{"compound": "baddeleyite-type HfO2", "system": "F_{O}-Lu_{Hf} complex, in its lowest form at each charge", "method": "DFT-HSE06", "remark": "not checked against measurements", "V_rel (q = 0) [Å3]": 4.8, "biaxial strain coefficient of the formation energy, (001) plane, tensile strain positive, charge state q = 0 [meV/%]": -83, "slope of defect formation energy vs. axial tensile strain, uniaxial stress in the [100] direction, q = 0 [meV/%]": -35}